Calculated properties

| formula | system | functional | remark | Fermi level, counted upwards from the conduction band minimum, at which the ion takes two electrons and parts into a neutral O vacancy and a distant ion (charge +1) [eV] |
|---|---|---|---|---|
| F on O's site in amorphous InGaZnO4 (cooled at 3 K/ps) | at an O site originally bonded to Ga at 1.84 Å, Ga at 1.86 Å, In at 2.20 Å | HSE06 (relaxed in HSE06) | a learned potential made the glass; not checked against measurements; one site in one model | 0.44 |
| single F-for-O substitution in an amorphous oxide with cation composition In:Ga:Zn = 1:1:4 | 4-fold O site, pre-defect Zn–O distances 1.99/2.03/2.04/2.09 Å | HISS | a learned potential made the glass; not checked against measurements; one site in one model | 0.59 |
| single Cl-for-O substitution in an amorphous oxide with cation composition In:Ga:Zn = 2:1:2 | on the oxygen site formerly bound to gallium at 1.94 Å, zinc at 1.98 and 1.99 Å and indium at 2.22 Å | HISS | a learned potential made the glass; not checked against measurements; one site in one model | 0.69 |
| single Cl-for-O substitution in an amorphous oxide with cation composition In:Ga:Zn = 1:3:6 | on the oxygen site formerly bound to gallium at 1.85 Å, zinc at 1.96 and 2.05 Å and indium at 2.63 Å | DFT-r2SCAN | a learned potential made the glass; not checked against measurements; one site in one model | 0.64 |
| single F-for-O substitution in an amorphous oxide with cation composition In:Ga:Zn = 1:2:1 | averaged over sites | HISS | a learned potential made the glass; not checked against measurements; the sites that gave a value needn't be typical | 0.22 |
| substitutional F on the O site in amorphous Ga-Zn-O (Ga:Zn = 1:5) | 4-fold O site, pre-defect Zn–O distances 1.90/1.95/1.99/2.06 Å | HSE06 (relaxed in HSE06) | a learned potential made the glass; not checked against measurements; one site in one model | 0.14 |
| F_O defect in amorphous Ga2O3 | Ga–O bond distances of 1.81, 1.89 and 1.90 Å at this oxygen site before the defect is introduced | HISS | a learned potential made the glass; not checked against measurements; one site in one model | -0.44 |
| single F-for-O substitution in an amorphous oxide with cation composition In:Ga:Zn = 3:2:1 | O site with d(O–Ga) = 1.97 Å and d(O–In) = 2.12, 2.19, 2.22 Å in the defect-free cell | DFT-HSE06 | a learned potential made the glass; not checked against measurements; one site in one model | 0.73 |
| single F-for-O substitution in an amorphous oxide with cation composition In:Ga:Zn = 1:4:1 | on a fourfold-coordinated O site with Ga (1.82, 2.03, 2.18 Å) and In (2.34 Å) neighbors in the pristine host | HSE06 (relaxed in HSE06) | a learned potential made the glass; not checked against measurements; one site in one model | 0.11 |
| F on O's site in amorphous Ga-Zn oxide (Ga:Zn = 2:1) | mean over sites | DFT-HSE06 | a learned potential made the glass; not checked against measurements | 0.12 |
| F on O's site in amorphous In2O3 | at an O site originally bonded to In at 2.12 Å, In at 2.15 Å, In at 2.17 Å, In at 2.47 Å | DFT-r2SCAN | a learned potential made the glass; not checked against measurements; one site in one model; includes a lasting rearrangement of the glass | 0.98 |
| substitutional F on the O site in amorphous In-Zn-O (In:Zn = 1:3) | on a fourfold-coordinated O site with Zn (1.95, 2.00, 2.03 Å) and In (2.05 Å) neighbors in the pristine host | DFT-HSE06 | a learned potential made the glass; not checked against measurements; one site in one model; includes a lasting rearrangement of the glass | 0.58 |
| substitutional F on the O site in amorphous In-Zn-O (In:Zn = 1:5) | 4-fold O site, pre-defect Zn–O distances 1.93/1.99/2.04/2.07 Å | DD-PBE0 | a learned potential made the glass; not checked against measurements; one site in one model | 1.14 |
| single F-for-O substitution in an amorphous oxide with cation composition In:Ga:Zn = 2:1:1 | at the oxygen site bound to zinc at 1.99 and 2.02 Å and to indium at 2.15 and 2.17 Å prior to defect formation | DD-PBE0 | a learned potential made the glass; not checked against measurements; one site in one model | 0.38 |
| substitutional Cl on the O site in amorphous Ga-Zn-O (Ga:Zn = 5:1) | Ga–O bond distances of 1.83, 1.84 and 1.92 Å at this oxygen site before the defect is introduced | DFT-r2SCAN | a learned potential made the glass; not checked against measurements; one site in one model | -0.42 |
| substitutional F on the O site in amorphous In-Zn-O (In:Zn = 5:1) | O site with d(O–Zn) = 2.07 Å and d(O–In) = 2.16, 2.19, 2.33 Å in the defect-free cell | HSE06 (relaxed in HSE06) | a learned potential made the glass; not checked against measurements; one site in one model; includes a lasting rearrangement of the glass | 1.35 |